First-principles data

BaPd2Au in R-3m was studied in HSE06, where its near-Fermi-level density of states (DOS, window half-width ≈ 0.2 eV) equals 0.260 states/eV per atom and its mean Fermi velocity ⟨v_F⟩ equals 10.53 10⁵ m/s.

The (110) surface of CaMgAu2 in P4/mmm (12.1 Å film) was studied in r2SCAN (remark: doubtful), where its near-Fermi-level density of states (DOS, window half-width ≈ 0.2 eV) equals 0.497 states/eV per atom.